transition-state theory on r²SCAN+rVV10 run on bare Ru(0001), reaction HfCp(OMe)3 → C8H13HfO3* + H* (by C-H scission; HfCp(OMe)3 = (cyclopentadienyl)trimethoxohafnium) at a full inhibitor layer of acetic acid (bound by AcOH → C2H3O2* + ½ H2; 7.6 per nm²), less one molecule per cell,, 1.57 nm² cell, gas at 10 Pa (remark: not checked against measurements; assumes that the H is carried off; with estimated vibrations) finished: log10 of the net rate per site in s⁻¹, ignoring competing reactions (150 °C) = -12.7, log10 of the net rate per site in s⁻¹, ignoring competing reactions (250 °C) = -11.5, log10 of the net rate per site in s⁻¹, ignoring competing reactions (350 °C) = -10.6
transition-state theory on r²SCAN+rVV10 run on Mo(110) (clean surface), reaction Ru(PhEt)(Et-chd) → C16H21Ru* + H* (by C-H scission; Ru(PhEt)(Et-chd) = (1-ethyl-1,4-cyclohexadiene)(ethylbenzene)ruthenium), 1.12 nm² slab cell, gas phase at 10 Pa (remark: this method missed its lab check on sticking probabilities; assumes that the H is carried off; crowded by its periodic images; the adsorbed molecule has a nearly broken bond) finished: log10 of the net rate per site in s⁻¹, ignoring competing reactions (150 °C) = 4.2, log10 of the net rate per site in s⁻¹, ignoring competing reactions (250 °C) = 4.1, log10 of the net rate per site in s⁻¹, ignoring competing reactions (350 °C) = 4.1, log10 of the net rate per site in s⁻¹, ignoring competing reactions (450 °C) = 4.0
transition-state theory on r²SCAN+rVV10 run on TiN(100) (clean surface), reaction RuCp2 → C10H9Ru* + H* (by C-H scission, on the surface's metal atoms; RuCp2 = bis(cyclopentadienyl)ruthenium) at a full inhibitor layer of butanethiol (bound by BuSH → C4H9S* + ½ H2; 5.6 per nm²), less one molecule per cell,, 1.78 nm² slab cell, gas phase at 10 Pa (remark: not checked against measurements; from a constrained structure, not a true saddle; the final products' energy is unknown; the reference layer relaxed to a lower form; with estimated vibrations) finished: log10 of the net rate per site in s⁻¹, ignoring competing reactions (150 °C) = -41.5, log10 of the net rate per site in s⁻¹, ignoring competing reactions (250 °C) = -33.5, log10 of the net rate per site in s⁻¹, ignoring competing reactions (350 °C) = -28.0
transition-state theory on rev-vdW-DF2//r²SCAN+rVV10 run on Cu(111) (clean surface), reaction aniline → C6H6N* + H* (by C-H scission), 0.88 nm² slab cell, gas phase at 10 Pa (remark: this method missed its lab check on sticking probabilities; assumes that the H is carried off; with estimated vibrations) finished: log10 of the net rate per site in s⁻¹, ignoring competing reactions (150 °C) = -6.8, log10 of the net rate per site in s⁻¹, ignoring competing reactions (250 °C) = -5.6, log10 of the net rate per site in s⁻¹, ignoring competing reactions (350 °C) = -4.7, log10 of the net rate per site in s⁻¹, ignoring competing reactions (450 °C) = -4.0
transition-state theory on optB88-vdW//r²SCAN+rVV10 run on OH-terminated amorphous Al₂O₃ (7.2 OH nm⁻²), reaction Ru(tmm)(CO)3 → Ru(tmm)(CO)2* + CO (Ru(tmm)(CO)3 = tricarbonyl(trimethylenemethane)ruthenium) at a full inhibitor layer of acetylacetone (enol) (bound by Hacac + OH* → C5H7O2* + H2O; 3.6 per nm²), 1.11 nm² slab cell, gas phase at 10 Pa (remark: not checked against measurements; a higher saddle may lie on the way; a surface atom is drawn up, over an unknown barrier; an unconfirmed saddle; one patch of a glass that a learned potential made; the slab has a lower form; with estimated vibrations) finished: log10 of the net rate per site in s⁻¹, ignoring competing reactions (150 °C) = -23.0, log10 of the net rate per site in s⁻¹, ignoring competing reactions (250 °C) = -18.6, log10 of the net rate per site in s⁻¹, ignoring competing reactions (350 °C) = -15.7
transition-state theory on HSE06-D3(BJ)//r²SCAN+rVV10 run on amorphous Si3N4 with 4.3 NH2 and 4.3 NH per nm², reaction Ta(NtBu)(NMe2)3 → TaC10H27N4* (in which the surface's N-Si bond parts; Ta(NtBu)(NMe2)3 = (tert-butylimido)tris(dimethylamido)tantalum), 1.16 nm² cell, gas at 10 Pa (remark: r2SCAN+rVV10 missed its lab check on sticking probabilities; crowded by its periodic images; its edge-sharing tetrahedra may be unusually reactive; one patch of a glass that a learned potential made; other bonds change too; the product can fall back, so it assumes a further step that takes 1 s; the slab has a lower form; with estimated vibrations) finished: log10 of the net rate per site in s⁻¹, ignoring competing reactions (150 °C) = -4.1, log10 of the net rate per site in s⁻¹, ignoring competing reactions (250 °C) = -4.2, log10 of the net rate per site in s⁻¹, ignoring competing reactions (350 °C) = -4.3, log10 of the net rate per site in s⁻¹, ignoring competing reactions (450 °C) = -5.7
transition-state theory on optB88-vdW//r²SCAN+rVV10 run on W(110) (clean surface), reaction HfCp(NMe2)3 → C11H22HfN3* + H* (by C-H scission; HfCp(NMe2)3 = (cyclopentadienyl)tris(dimethylamido)hafnium) at a full inhibitor layer of butanal (bound by butanal → C4H7O* + ½ H2; 4.0 per nm²), less one molecule per cell,, 1.48 nm² slab cell, gas phase at 10 Pa (remark: not checked against measurements; other bonds change too; with estimated vibrations) finished: log10 of the net rate per site in s⁻¹, ignoring competing reactions (150 °C) = -0.4, log10 of the net rate per site in s⁻¹, ignoring competing reactions (250 °C) = -1.7, log10 of the net rate per site in s⁻¹, ignoring competing reactions (350 °C) = -2.5
transition-state theory on ωB97M-V//r²SCAN+rVV10 run on OH-terminated amorphous SiO₂ (4.1 OH nm⁻²), reaction O-H* + MoCp2H2 → O-MoH2(C5H5)* + CpH (MoCp2H2 = bis(cyclopentadienyl)dihydridomolybdenum), 1.45 nm² slab cell, gas phase at 10 Pa (remark: r2SCAN+rVV10 missed its lab check on sticking probabilities; one patch of a glass that a learned potential made; the adsorbed and transition states count from slightly different forms of the surface; the product can fall back, so it assumes a further step that takes 1 s; the reference surface relaxed to a lower form; the slab has a lower form; with estimated vibrations) finished: log10 of the net rate per site in s⁻¹, ignoring competing reactions (150 °C) = -10.3, log10 of the net rate per site in s⁻¹, ignoring competing reactions (250 °C) = -8.5, log10 of the net rate per site in s⁻¹, ignoring competing reactions (350 °C) = -6.6, log10 of the net rate per site in s⁻¹, ignoring competing reactions (450 °C) = -5.3
transition-state theory on r²SCAN+rVV10 run on NiAl(110) (clean surface), reaction RuCp2 → C10H9Ru* + H* (by C-H scission; RuCp2 = bis(cyclopentadienyl)ruthenium), 0.92 nm² slab cell, gas phase at 10 Pa (remark: this method missed its lab check on sticking probabilities; assumes that the H is carried off) finished: log10 of the net rate per site in s⁻¹, ignoring competing reactions (150 °C) = -0.1, log10 of the net rate per site in s⁻¹, ignoring competing reactions (250 °C) = 0.0, log10 of the net rate per site in s⁻¹, ignoring competing reactions (350 °C) = 0.1, log10 of the net rate per site in s⁻¹, ignoring competing reactions (450 °C) = 0.2
transition-state theory on ωB97M-V//r²SCAN+rVV10 run on OH-terminated amorphous HfO₂ (6.7 OH nm⁻²), reaction O-H* + ZrCp(NMe2)3 → O-Zr(C5H5)(NMe2)2* + HNMe2 (ZrCp(NMe2)3 = (cyclopentadienyl)tris(dimethylamido)zirconium), 1.19 nm² slab cell, gas phase at 10 Pa (remark: r2SCAN+rVV10 missed its lab check on sticking probabilities; an upper limit; includes a rearrangement of the surface; no saddle was found; one patch of a glass that a learned potential made) finished: log10 of the net rate per site in s⁻¹, ignoring competing reactions (150 °C) = 4.2, log10 of the net rate per site in s⁻¹, ignoring competing reactions (250 °C) = 4.1, log10 of the net rate per site in s⁻¹, ignoring competing reactions (350 °C) = 4.1, log10 of the net rate per site in s⁻¹, ignoring competing reactions (450 °C) = 4.0
transition-state theory on rev-vdW-DF2//r²SCAN+rVV10 run on H-capped silicon (100)-(2×1) surface, one H on each atom of the dimers, reaction Si-H* + Mo(C6H6)2 → Si-Mo(C6H6)(C6H6·H)*, 1.18 nm² slab cell, gas phase at 10 Pa (remark: this method missed its lab check on sticking probabilities; a lower path may exist; a structure isn't fully relaxed; with estimated vibrations) finished: log10 of the net rate per site in s⁻¹, ignoring competing reactions (150 °C) = -17.6, log10 of the net rate per site in s⁻¹, ignoring competing reactions (250 °C) = -14.1, log10 of the net rate per site in s⁻¹, ignoring competing reactions (350 °C) = -11.7, log10 of the net rate per site in s⁻¹, ignoring competing reactions (450 °C) = -10.1
transition-state theory on r²SCAN+rVV10 run on Ge(100)-(2×1), with one H on each dimer atom, reaction Ge-H* + GeH4 → Ge-GeH3* + H2, 1.28 nm² cell, gas at 10 Pa (remark: this method missed its lab check on sticking probabilities; other bonds change too) finished: log10 of the net rate per site in s⁻¹, ignoring competing reactions (150 °C) = -17.7, log10 of the net rate per site in s⁻¹, ignoring competing reactions (250 °C) = -13.9, log10 of the net rate per site in s⁻¹, ignoring competing reactions (350 °C) = -11.3, log10 of the net rate per site in s⁻¹, ignoring competing reactions (450 °C) = -9.4
transition-state theory on rev-vdW-DF2//r²SCAN+rVV10 run on OH-terminated amorphous TiO₂ (4.1 OH nm⁻²), reaction O-H* + MoCl5 → O-MoCl4* + HCl at a full inhibitor layer of butylphosphonic acid (bound by BuPO3H2 + OH* → PC4H10O3* + H2O; 3.4 per nm²), less one molecule per cell,, 1.46 nm² slab cell, gas phase at 10 Pa (remark: not checked against measurements; from a constrained structure, not a true saddle; one patch of a glass that a learned potential made; the reference layer relaxed to a lower form; with estimated vibrations) finished: log10 of the net rate per site in s⁻¹, ignoring competing reactions (250 °C) = -9.9, log10 of the net rate per site in s⁻¹, ignoring competing reactions (400 °C) = -8.1, log10 of the net rate per site in s⁻¹, ignoring competing reactions (550 °C) = -6.8
transition-state theory on r²SCAN+rVV10 run on OH-terminated amorphous InGaZnO₄ (6.9 OH nm⁻²), reaction OH* + aniline → NHPh* + H2O, 1.16 nm² slab cell, gas phase at 10 Pa (remark: this method missed its lab check on sticking probabilities; one patch of a glass that a learned potential made; other bonds change too; the slab has a lower form) finished: log10 of the net rate per site in s⁻¹, ignoring competing reactions (150 °C) = -0.1, log10 of the net rate per site in s⁻¹, ignoring competing reactions (250 °C) = 0.6, log10 of the net rate per site in s⁻¹, ignoring competing reactions (350 °C) = 0.9, log10 of the net rate per site in s⁻¹, ignoring competing reactions (450 °C) = 1.1
transition-state theory on rev-vdW-DF2//r²SCAN+rVV10 run on Cu₂O(100) slab with 5.6 bridge-bonded OH per nm² (native Cu oxide model), reaction [C6H6N]* + MoCl5 → Cl* + [C6H6N]MoCl4 at a full inhibitor layer of aniline (bound by aniline + OH* → C6H6N* + H2O; 4.2 per nm²), 1.43 nm² slab cell, gas phase at 10 Pa (remark: not checked against measurements; a surface atom is drawn up, over an unknown barrier; from a constrained structure, not a true saddle; in the adsorbed product the ligand only bridges to the surface; its electronic state is in doubt; other bonds change too; the adsorbed precursor is ionized, so this holds only at about one per cell; with estimated vibrations) finished: log10 of the net rate per site in s⁻¹, ignoring competing reactions (250 °C) = -15.4, log10 of the net rate per site in s⁻¹, ignoring competing reactions (400 °C) = -12.0, log10 of the net rate per site in s⁻¹, ignoring competing reactions (550 °C) = -9.7
transition-state theory on HSE06-D3(BJ)//r²SCAN+rVV10 run on amorphous WO₃ with 4.1 OH/nm² (model of the native oxide on W), reaction MoCl5 → MoCl4* + Cl* at a full inhibitor layer of bis(dimethylamino)dimethylsilane (bound by SiMe2(NMe2)2 + 2 H* → SiC4H13N* + C2H7N; 2.0 per nm²), 1.46 nm² slab cell, gas phase at 10 Pa (remark: not checked against measurements; a product has no bond to the surface, and might desorb; from a constrained structure, not a true saddle; one patch of a glass that a learned potential made; other bonds change too; the product can fall back, so it assumes a further step that takes 1 s; the reference layer relaxed to a lower form; with estimated vibrations) finished: log10 of the net rate per site in s⁻¹, ignoring competing reactions (250 °C) = 0.4, log10 of the net rate per site in s⁻¹, ignoring competing reactions (400 °C) = -2.7, log10 of the net rate per site in s⁻¹, ignoring competing reactions (550 °C) = -4.7